Computed values

## AlGaRh₂Ti₂ (space group P-6m2)
MACE-MPA-0 (machine-learned potential) results
formation energy: -0.75 eV/atom

## Ag3CuF8 (space group R-3m)
N12 results
formation energy: -1.25 eV/atom

## Pt₆Co₅ (space group Immm)
r²SCAN+rVV10 results
formation energy: -0.04 eV/atom

## Cu₂AgSbSe₄ (space group I-42m)
r²SCAN+D4 results
formation energy: -0.19 eV/atom

## Sr₃Sc₃Ge₂NbO₁₄ (space group P321)
HSE06 results
formation energy: -3.01 eV/atom

## CuPdNi₂Mn₂ (space group I4mm)
PBEsol results
formation energy: 0.00 eV/atom

## AZTS (space group Ama2)
r²SCAN results
remark: doubtful: it includes the strain energy of another functional's geometry
formation energy: -0.48 eV/atom

## SrAu2P2 (space group I4/mmm)
RPA@r²SCAN results
formation energy: -0.41 eV/atom

## Ba2MnO4 (space group I4/mmm)
BEEF-vdW results
remark: doubtful: it includes the strain energy of another functional's geometry
formation energy: -2.46 eV/atom

## TlAgSiSe₄ (space group I-4)
PET-OMAD-S (machine-learned potential) results
formation energy: -0.28 eV/atom

## Ni6AgAu (space group P4/mmm), spins ferromagnetic
HSE06 results
remark: doubtful: the cell isn't fully relaxed
formation energy: 0.08 eV/atom

## Fe6CoPt2Ni (space group P4mm)
PBEsol results
formation energy: -0.06 eV/atom

## Ca₄S₃ (space group R-3m)
HSE06 results
formation energy: -1.96 eV/atom

## TiAlCuSe₄ (space group I-4)
r²SCAN results
formation energy: -0.89 eV/atom

## Ag₂GeS₃ (space group Cmc2₁)
PBEsol results
formation energy: -0.24 eV/atom
observed: formation enthalpy -198 kJ/mol (298 K, EMF)

## MgZrGa6 (space group C2/m), C2/m order
PET-OMAD-S (machine-learned potential) results
formation energy: -0.31 eV/atom

## Pb₅Sn₃O₈ (space group Cm)
HSE06 results
formation energy: -1.14 eV/atom

## ZnFeMnV (space group F-43m)
PBEsol results
remark: doubtful
formation energy: -0.07 eV/atom

## GaAu₂AsSe₄ (space group I-4)
PET-OMat-S+D3(BJ) (machine-learned potential) results
formation energy: -0.03 eV/atom

## YSbO4 (space group I41/amd)
PBEsol results
formation energy: -2.32 eV/atom

## Ga₂In₅NSb₆ (space group R3m)
PBEsol results
formation energy: 0.06 eV/atom

## Ag₃PtSc₄ (space group P4/mmm)
LAK results
remark: doubtful: it includes the strain energy of another functional's geometry
formation energy: -0.43 eV/atom

## AgCuNi₈La₄Sb₆ (space group I-42m)
r²SCAN results
formation energy: -0.68 eV/atom

## Bi₂CdS₄ (space group R-3m)
vdW-DF-cx results
remark: doubtful: it includes the strain energy of another functional's geometry
formation energy: -0.53 eV/atom

## Rh₅NiCe₂B₂ (space group I4/mmm)
MACE-MPA-0 (machine-learned potential) results
formation energy: -0.72 eV/atom

## AuSr₂P (space group R3m)
N12 results
formation energy: -0.67 eV/atom

## Co₃GeTe₂ (space group P6₃/mmc)
rev-vdW-DF2 results
formation energy: -0.15 eV/atom

## CdSc2SiO6 (space group R3)
TPSS results
remark: doubtful: it includes the strain energy of another functional's geometry
formation energy: -2.77 eV/atom

## NiMg₂Se₄ (space group Imma)
LDA results
formation energy: -0.64 eV/atom

## MnIn₃Cd₂S₈ (space group R-3m)
MS2 results
formation energy: -0.68 eV/atom

## SnZnY₂O₆ (space group C2/m)
PBEsol results
formation energy: -2.59 eV/atom

## BiY₂S₂ (space group I4/mmm)
rMS-RPBEl results
formation energy: -1.30 eV/atom